First-principles data

Ge2PtSe6 [C2/m] was studied in rVV10, where its V/N equals 23.0 Å^3/atom. hexagonal ScInS₂ [P6₃/mmc] was studied in r2SCAN, where its hole effective mass (harmonic mean over directions) equals 0.298 m_e.